(11-20)-oriented α-AlF3, reaction AlI* + F* + HI(g) → AlI2* + HF(g) at a top Al atom (originally bonded to 5 F), in-plane supercell area: 1.39 nm2 by r2SCAN+rVV10 (remark: not checked against measurements; a state may be metastable) -> energy change on ligand uptake 0.93 eV